Calculated properties

When a sheet of HfZrSe4 (+1% biaxial strain in its plane) is calculated with PET-MAD-S 1.6 (machine-learned potential), the lowest ω_opt(Γ) (< 0 if imaginary) is 54.19 cm-1.
When TiRuIrAl (P4mm) is calculated with MACE-MPA-0 (machine-learned potential), the lowest ω_opt(Γ) (< 0 if imaginary) is 130.2 cm-1.
When WC-type NbN (P6̄m2) ([0001] axis strained by +1%, remaining dimensions unchanged) is calculated with DFT (PBE), the lowest ω_opt(Γ) (< 0 if imaginary) is 500.0 cm-1.
When Mg3HfSn2O9 (P4/mmm) is calculated with SevenNet-l3i5 (machine-learned potential), the lowest ω_opt(Γ) (< 0 if imaginary) is -274.3 cm-1.